Computed values

* Pd6MgIn in Cmmm: PBEsol ΔH_f -0.45 eV atom⁻¹
* Sc4PAsBi2 in P2/m: revTPSS electronic DOS in a window of about ±0.4 eV centered on the Fermi energy 0.329 states/eV per atom
* K2SiAs2 in Ibam, Al substituting for Si (Al_Si), 1 in 10: PET-MAD-S 1.6 (machine-learned potential) substitution energy E_sub -0.57 eV
* SrCaMgP2 in Cmc21: r2SCAN calculated electronic band gap 1.50 eV
* HgZn4Te5 in Imm2: Stillinger-Weber (force field) minimum optical phonon frequency ω_min at the Γ point (imaginary modes negative) 40.23 cm⁻¹
* HfVSe3Te in Pm: rev-vdW-DF2 (remark: doubtful: the cell isn't fully relaxed) volume per atom 23.5 Å³/atom
* MgCdZnSe3 in Imm2: PET-OMat-S (machine-learned potential) bulk modulus B 48 GPa
* Ca4FeO5 (110) surface in I4/m, 10.4 Å film: HISS total magnetic moment per atom 0.40 μB per atom
* SrLa2SnO6 in P21/c: MACE-MPA-0 (machine-learned potential) minimum optical phonon frequency ω_min at the Γ point (imaginary modes negative) -28.23 cm⁻¹
* Ga5NPAs3 in Cm, (010) surface, 5.7 Å film: HSE06 ionisation energy 5.74 eV
* Hf3Ni2SiGe3 in Cm: PET-OMat-S (machine-learned potential) ΔH_f -0.60 eV atom⁻¹
* CoPd2 in Immm, (001) surface, 4.0 Å film: PBEsol+SOC total magnetic moment per atom 0.97 μB per atom
* cubic magnesium germanide: LDA calculated ε(lowest unoccupied) − ε(highest occupied) 0.093 eV
* tetragonal calcium chloride (101) surface, 6.9 Å film: PBEsol ionisation energy 7.35 eV
* LuScFe4C4 in F222: HSE06 electronic DOS in a window of about ±0.4 eV centered on the Fermi energy 0.421 states/eV per atom
* MnB4 in Pnnm: v2-sregTM electronic DOS in a window of about ±0.4 eV centered on the Fermi energy 0.156 states/eV per atom, spin polarisation near the Fermi level -16.65 %, largest single-site spin moment (m_max) 0.631 μB